DFT results

When the reaction Hf(NMe2)4 → HfC8H24N4(H)* (in which the surface's O-H bond parts, with what it took from the surface in brackets; Hf(NMe2)4 = tetrakis(dimethylamido)hafnium) on monoclinic HfO₂(001) (aminated, bridging NH₂: 3.8 nm⁻², bridging OH: 3.8 nm⁻²) (1.06 nm² supercell, gas pressure 10 Pa) is calculated with transition-state theory on optB88-vdW//r2SCAN+rVV10 (remark: r2SCAN+rVV10 missed its lab check on sticking probabilities; crowded by its periodic images; the slab has a lower form; with estimated vibrations), the common logarithm of the forward reaction rate coefficient (per second, from the adsorbed state) at 250 °C is 11.8.
When the reaction Ru(cymene)(chd) → Ru(cymene)* + chd* (Ru(cymene)(chd) = (1,3-cyclohexadiene)(p-cymene)ruthenium) at a full inhibitor layer of aniline (bound by aniline → C6H6N* + ½ H2; 4.5 per nm²), less one molecule per cell, on clean (100) surface of TiN (1.78 nm² supercell, gas pressure 10 Pa) is calculated with transition-state theory on rev-vdW-DF2//r2SCAN+rVV10 (remark: not checked against measurements; a structure isn't fully relaxed; from a constrained structure, not a true saddle; its electronic state is in doubt; the inhibitors move aside, over an unknown barrier; with estimated vibrations), the common logarithm of the forward reaction rate coefficient (per second, from the adsorbed state) at 250 °C is -42.6.
We ran transition-state theory on optB88-vdW//r2SCAN+rVV10 on the reaction [C6H6N]* + HfCl4 → Cl* + [C6H6N]HfCl3 at a full inhibitor layer of aniline (bound by aniline → C6H6N* + H*; 2.7 per nm²), less one molecule per cell, on pristine amorphous Al₂O₃ (1.11 nm² supercell, gas pressure 10 Pa) (remark: not checked against measurements; from a constrained structure, not a true saddle; one patch of a glass that a learned potential made; the products lie above the transition state; with estimated vibrations) and found that its common logarithm of the forward reaction rate coefficient (per second, from the adsorbed state) at 250 °C is -3.2.
When the reaction Cu(hfac)2 → Cu(hfac)* + hfac* (Cu(hfac)2 = bis(hexafluoroacetylacetonato)copper) at a full inhibitor layer of aniline (bound by aniline → C6H6N* + ½ H2; 5.4 per nm²) on Cu (111), bare (1.48 nm² supercell, gas pressure 10 Pa) is calculated with transition-state theory on rev-vdW-DF2//r2SCAN+rVV10 (remark: not checked against measurements; a lower path may exist; an inhibitor lifts off the surface, over an unknown barrier; crowded by its periodic images; from a constrained structure, not a true saddle; includes a rearrangement of the surface; the inhibitors move aside, over an unknown barrier; with estimated vibrations), the common logarithm of the forward reaction rate coefficient (per second, from the adsorbed state) at 250 °C is -52.2.
When the reaction Hf(NMe2)4 → C8H23HfN4* + H* (by C-H scission; Hf(NMe2)4 = tetrakis(dimethylamido)hafnium) at a full inhibitor layer of butyltrihydroxysilane (bound by Si(nBu)(OH)3 → SiC4H11O3* + ½ H2; 5.4 per nm²), less one molecule per cell, on W (110), bare (1.48 nm² supercell, gas pressure 10 Pa) is calculated with transition-state theory on optB88-vdW//r2SCAN+rVV10 (remark: not checked against measurements; from a constrained structure, not a true saddle; the reference layer relaxed to a lower form; with estimated vibrations), the common logarithm of the forward reaction rate coefficient (per second, from the adsorbed state) at 250 °C is -41.7.
We ran transition-state theory on optB88-vdW//r2SCAN+rVV10 on the reaction HfCp2Me2 → C12H15Hf* + H* (by C-H scission; HfCp2Me2 = bis(cyclopentadienyl)dimethylhafnium) at a full inhibitor layer of butanal (bound by butanal → C4H7O* + ½ H2; 3.8 per nm²) on Ru (0001), bare (1.57 nm² supercell, gas pressure 10 Pa) (remark: not checked against measurements; the inhibitors move aside, over an unknown barrier; with estimated vibrations) and found that its common logarithm of the forward reaction rate coefficient (per second, from the adsorbed state) at 250 °C is -4.8.
We ran transition-state theory on ωB97M-V//r2SCAN+rVV10 on the reaction [C6H5O]* + HfCl4 → Cl* + [C6H5O]HfCl3 at a full inhibitor layer of phenol (bound by phenol + OH* → C6H5O* + H2O; 4.1 per nm²), less one molecule per cell, on a-SiO₂ with a surface OH coverage of 4.1 per nm² (1.45 nm² supercell, gas pressure 10 Pa) (remark: not checked against measurements; an unconfirmed saddle; one patch of a glass that a learned potential made; the slab has a lower form; with estimated vibrations) and found that its common logarithm of the forward reaction rate coefficient (per second, from the adsorbed state) at 250 °C is 0.0.
We ran transition-state theory on rev-vdW-DF2//r2SCAN+rVV10 on the reaction [C6H6N]* + Ru(tmm)(CO)3 → [C6H6N]Ru(tmm)(CO)2* + CO (Ru(tmm)(CO)3 = tricarbonyl(trimethylenemethane)ruthenium) at a full inhibitor layer of aniline (bound by aniline + OH* → C6H6N* + H2O; 2.7 per nm²), less one molecule per cell, on a-MoO₃ surface (4.1 OH nm⁻²) representing the native oxide of molybdenum (1.46 nm² supercell, gas pressure 10 Pa) (remark: not checked against measurements; a structure isn't fully relaxed; from a constrained structure, not a true saddle; one patch of a glass that a learned potential made; with estimated vibrations) and found that its common logarithm of the forward reaction rate coefficient (per second, from the adsorbed state) at 250 °C is -10.1.
When the reaction N-H* + Ru(dmbd)(CO)3 → N-Ru(CO)3(dmbd·H)* (Ru(dmbd)(CO)3 = tricarbonyl(2,3-dimethylbutadiene)ruthenium) on a-Si₃N₄ (F: 4.3 nm⁻², NH: 4.3 nm⁻²) (1.16 nm² supercell, gas pressure 10 Pa) is calculated with transition-state theory on optB88-vdW//r2SCAN+rVV10 (remark: r2SCAN+rVV10 missed its lab check on sticking probabilities; its edge-sharing tetrahedra may be unusually reactive; one patch of a glass that a learned potential made; the slab has a lower form; with estimated vibrations), the common logarithm of the forward reaction rate coefficient (per second, from the adsorbed state) at 250 °C is -5.7.